Calculated properties

## zinc-blende boron phosphide, substitutional Zr impurity at the B site, defect charge +1, Zr in a relaxed off-site position, scattering by free carriers excluded, 1e20 defects per cm³
PBEsol (partly with r2SCAN force constants) + T-matrix and Boltzmann transport results
remark: the same calculation in r2SCAN missed its lab check on dopants that give free carriers; from a small supercell, whose images affect the defect strongly
average phonon-defect relaxation rate 1/τ at 1.5 THz, force-constant change only: 0.17 ns⁻¹
average phonon-defect relaxation rate 1/τ at 2 THz, force-constant change only: 0.56 ns⁻¹
average phonon-defect relaxation rate 1/τ at 3 THz, force-constant change only: 3.2 ns⁻¹
average phonon-defect relaxation rate 1/τ at 4 THz, force-constant change only: 13 ns⁻¹
average phonon-defect relaxation rate 1/τ at 6 THz, force-constant change only: 180 ns⁻¹
average phonon-defect relaxation rate 1/τ at 8 THz, force-constant change only: 150 ns⁻¹

## CH<sub>3</sub>C_ads → CH<sub>3</sub>_ads + C<sub>ads</sub> on RhSi(011) (MnP prototype, Si surface termination, Miller indices for b < a < c)
optB88-vdW//rev-vdW-DF2 results
remark: the same calculation in rev-vdW-DF2 missed its lab check
forward activation barrier from the adsorbed reactant: 1.84 eV

## [Ce(C<sub>2</sub>H<sub>6</sub>O<sub>7</sub>P<sub>2</sub>)(H<sub>2</sub>O)<sub>7</sub>]²⁺(aq), tricapped trigonal prismatic, singlet, ligand bound by 2 phosphoryl O, protonated at alcohol O and phosphoryl O ×2; ligand, in any protonation state: 1-hydroxyethane-1,1-diphosphonate
ωB97M-V/SMD//B3LYP-D4 with no outer waters results
Ce partial atomic charge (IAO): 1.42 e
intrinsic atomic orbital charge on the 1-hydroxyethane-1,1-diphosphonate ligand: -0.84 e
average H2O ligand charge (IAO): 0.20 e
max q<sub>IAO</sub>(H): 0.443 e

## strontium- and zirconium-codoped wurtzite AlN, with 12.5% and 12.5% of cation sites occupied, respectively, σ = 0, single SQS configuration, Al<sub>36</sub>Sr<sub>6</sub>Zr<sub>6</sub>N<sub>48</sub>
DFT (LDA) results
remark: the same calculation in r2SCAN+rVV10 missed its lab check
k<sub>t</sub>^2: 8.2 %